Q: What does BEEF-vdW give for NbFeSb half-Heusler?
A: The Nb spin magnetic moment m<sub>s</sub> is 0.00 Bohr magnetons and the Fe spin magnetic moment m<sub>s</sub> is 0.00 Bohr magnetons.